Computed values

According to ωB97M-V//ωB97X-D3(BJ), the gas-phase dissociation SbH2F⁻ → SbH2 + F⁻ (remark: not checked against measurements) has a dissociation energy at 0 K of 1.34 eV. According to ωB97M-V//ωB97X-D3(BJ), the TiHCl$_2$⁻ + Cl dissociation channel of isolated TiHCl$_3$⁻ (remark: not checked against measurements; unsure, as CCSD(T) disagrees) has a dissociation energy at 0 K of 4.80 eV. According to ωB97M-V//ωB97X-D3(BJ), the gas-phase dissociation POF2⁺ → PF2⁺ + O (remark: not checked against measurements) has a dissociation energy at 0 K of 3.78 eV. At the ωB97M-V//ωB97X-D3(BJ) level, the gas-phase dissociation HfCp(OMe)3⁺ → HfCp(OMe)2 + OCH3⁺ (rearranged) (remark: not checked against measurements) shows a dissociation energy at 0 K of 3.95 eV. According to ωB97M-V//ωB97X-D3(BJ), the gas-phase dissociation BH2F⁺ → BHF⁺ + H (remark: not checked against measurements) has a dissociation energy at 0 K of 0.48 eV. According to ωB97M-V//ωB97X-D3(BJ), the gas-phase dissociation Se(SH)⁺ → Se + SH⁺ (remark: not checked against measurements; a ground state's spin is unsure) has a dissociation energy at 0 K of 3.99 eV. At the ωB97M-V//ωB97X-D3(BJ) level, the gas-phase unimolecular decomposition of the Sb(SH)$_2$ cation to the Sb(SH) cation and neutral SH (remark: not checked against measurements) shows a dissociation energy at 0 K of 2.97 eV. At the ωB97M-V//ωB97X-D3(BJ) level, the Cu(NH$_2$) + F⁺ dissociation channel of isolated CuF(NH$_2$)⁺ (remark: not checked against measurements; the double hybrid and the other functionals disagree; a ground state's spin is unsure) shows a dissociation energy at 0 K of 11.79 eV. According to ωB97M-V//ωB97X-D3(BJ), the gas-phase dissociation NiPr⁺ (rearranged) → CH3CHN⁺ (rearranged) + CH3 (parent molecule: isopropylnitrene) (remark: not checked against measurements) has a dissociation energy at 0 K of 0.89 eV. At the ωB97M-V//ωB97X-D3(BJ) level, the gas-phase dissociation Ir(allyl)2⁻ → Ir(allyl) + allyl⁻ (remark: not checked against measurements) shows a dissociation energy at 0 K of 4.49 eV. According to ωB97M-V//ωB97X-D3(BJ), the gas-phase dissociation ScCl3(C2H4)⁺ (rearranged) → ScCl3 + C2H4⁺ (remark: not checked against measurements) has a dissociation energy at 0 K of 0.80 eV. According to ωB97M-V//ωB97X-D3(BJ), the AlBr + F⁺ dissociation channel of isolated AlFBr⁺ (remark: not checked against measurements) has a dissociation energy at 0 K of 13.94 eV. At the ωB97M-V//ωB97X-D3(BJ) level, the gas-phase unimolecular decomposition of the TaO(OH)$_3$ cation to the TaO(OH)$_2$ cation and neutral OH (remark: not checked against measurements) shows a dissociation energy at 0 K of 3.24 eV. At the ωB97M-V//ωB97X-D3(BJ) level, the AuI⁻ + I dissociation channel of isolated AuI$_2$⁻ (remark: not checked against measurements; includes a large, rough spin-orbit shift) shows a dissociation energy at 0 K of 3.87 eV. According to ωB97M-V//ωB97X-D3(BJ), the gas-phase dissociation CuHCl⁻ → CuCl + H⁻ (remark: not checked against measurements; the double hybrid and the other functionals disagree) has a dissociation energy at 0 K of 4.13 eV. At the ωB97M-V//ωB97X-D3(BJ) level, the separation of Zn(NiPr$_2$)⁺ into Zn⁺ and NiPr$_2$ fragments in vacuum (remark: not checked against measurements; a ground state's spin is unsure; the ion is at best metastable) shows a dissociation energy at 0 K of 2.90 eV. At the ωB97M-V//ωB97X-D3(BJ) level, the gas-phase dissociation As(SiH3)⁺ (rearranged) → As + SiH3⁺ (remark: not checked against measurements) shows a dissociation energy at 0 K of 2.23 eV. According to ωB97M-V//ωB97X-D3(BJ), the gas-phase dissociation EtOH⁺ → CH2CH2OH + H⁺ (parent molecule: ethanol) (remark: not checked against measurements) has a dissociation energy at 0 K of 7.59 eV. At the ωB97M-V//ωB97X-D3(BJ) level, the gas-phase dissociation MoOCl(OtBu)⁺ → MoCl(OtBu)⁺ + O (remark: not checked against measurements) shows a dissociation energy at 0 K of 5.80 eV. At the ωB97M-V//ωB97X-D3(BJ) level, the gas-phase unimolecular decomposition of the CoH(CO)$_4$ cation to the CoH(CO)$_3$ cation and neutral CO (remark: not checked against measurements; far from the other functionals; the double hybrid and the other functionals disagree) shows a dissociation energy at 0 K of 0.87 eV. At the ωB97M-V//ωB97X-D3(BJ) level, the gas-phase dissociation MoCl4(NMe2)⁻ → MoCl4 + NMe2⁻ (remark: not checked against measurements) shows a dissociation energy at 0 K of 4.93 eV. According to ωB97M-V//ωB97X-D3(BJ), the gas-phase reaction SiF(OSiH$_3$)⁻ → SiF + SiH$_3$O⁻ (remark: not checked against measurements) has a dissociation energy at 0 K of 2.70 eV. According to ωB97M-V//ωB97X-D3(BJ), the gas-phase dissociation AlEtCl⁺ → AlCl + C2H5⁺ (remark: not checked against measurements) has a dissociation energy at 0 K of 2.35 eV. At the ωB97M-V//ωB97X-D3(BJ) level, the gas-phase dissociation TaCl3(OiPr)⁻ → TaCl3 + OiPr⁻ (remark: not checked against measurements; spin-contaminated; a ground state's spin is unsure) shows a dissociation energy at 0 K of 4.40 eV.